Calculations on the Sn_In defect in zincblende indium arsenide in F-43m (charge +1, no free-carrier scattering) with r²SCAN + T-matrix and Boltzmann transport (remark: this method missed its lab check on dopants that give free carriers; the defect's scattering is probably a little low; the host's gap nearly or wholly closes in this functional) yield a threshold defect concentration (lowering the lattice thermal conductivity at 300 K by 10%) of 1.2e+20 cm⁻³. With transition-state theory on rev-vdW-DF2//r²SCAN+rVV10, we obtain for Hf(NO3)4 adsorbed on methylated amorphous SiO2 (a model of SiOCH), with 2.8 Si-CH3 and 1.4 OH per nm² (1.45 nm² cell) (remark: not checked against measurements; one patch of a glass that a learned potential made; the slab may have a lower form) a Arrhenius activation energy of molecular desorption (250 °C) of 0.71 eV, a log10 of the rate constant of molecular desorption in s⁻¹ (150 °C) of 10.9 and a log10 of the rate constant of molecular desorption in s⁻¹ (250 °C) of 12.5. Calculations on a Ga atom (neighbours O at 1.83, 1.87 and 1.95 Å; nearest metal Ga at 2.76 Å; 1.83 Å from the defect) with the most spin in its sphere at an O vacancy (charge +1; the missing O was bonded to 3 In and 1 Ga; nearest metals Ga at 1.8 Å, In at 2.3 Å, In at 2.5 Å, In at 2.7 Å and Ga at 3.3 Å) in low-density non-crystalline InGaZnO4 (mass density 5.53 g/cm³) with LAK on r²SCAN geometries (remark: not checked against measurements; a learned potential made the glass; the isotropic part lacks core polarization; this form is never the stable one in HSE06) yield an isotropic ⁶⁹Ga hyperfine coupling of 2989 MHz, a principal ⁶⁹Ga hyperfine value (smallest in size) of 2907 MHz, a principal ⁶⁹Ga hyperfine value (middle in size) of 2910 MHz and a principal ⁶⁹Ga hyperfine value (largest in size) of 3150 MHz. Calculations on the 90° Lomer dislocation in gallium antimonide (GaSb) in F-43m (Burgers vector 1/2⟨110⟩, line along ⟨110⟩, glide plane (001), core structure: 5/7 ring, dipole array with cores 22 Å apart) with DFT-r2SCAN (remark: not checked against measurements; the cell has little or no gap, so it may not be converged; the crystal between the cell's cores is strongly sheared) yield a shortest Ga-Sb bond (at the Sb core) of 2.56 Å, a longest Ga-Sb bond (at the Sb core) of 2.89 Å and a Sb-Sb bond length (at the Sb core) of 2.87 Å. Calculations on gaseous IrBr(CO)3 (name: bromotricarbonyliridium) with binary-encounter-Bethe (BEB) theory on Hartree-Fock orbitals with an ωB97M-V threshold (remark: not checked against measurements; Hartree-Fock's electronic state may differ from DFT's) yield a total electron-impact ionization cross section at 10 eV of 0.180 Å², a total electron-impact ionization cross section at 12 eV of 0.943 Å², a total electron-impact ionization cross section at 15 eV of 2.84 Å², a total electron-impact ionization cross section at 20 eV of 5.72 Å², a total electron-impact ionization cross section at 30 eV of 10.8 Å² and a total electron-impact ionization cross section at 50 eV of 15.2 Å². Calculations on an O vacancy near the interface of HfO2/SiO2 on the Si(001) substrate (4.5 Å into the amorphous HfO2 from interface 2, the first interface of SiO2 with HfO2, total charge 0, reaction: the O vacancy + H2 → 2 H on its cations) with RPBE (remark: one path at one site in one model; not checked against measurements) yield a forward barrier of 0.31 eV, a reverse barrier of 1.69 eV and a reaction energy (final less initial state) of -1.38 eV. With optB88-vdW//rev-vdW-DF2, we obtain for the Langmuir–Hinshelwood step cyclo[C(CHCH2)CHCHCHCHCH](a) + O(a) → cyclo[C(CHCH)CHCHCHCHCH](a) + OH(a) over Mo(111) (remark: not checked against measurements) a reaction energy (each species adsorbed separately) of 0.66 eV. Calculations on SiCl2CH3 adsorbed on Si-terminated NbSi2(10-12) with rev-vdW-DF2 yield a shortest bond from adsorbate Si to surface Si of 2.34 Å, a shortest bond from adsorbate Cl to surface Nb of 3.08 Å, a C-H bond length within the adsorbate of 1.10 Å, a C-Si bond length within the adsorbate of 1.86 Å and a longest Si-Cl bond length within the adsorbate of 2.13 Å.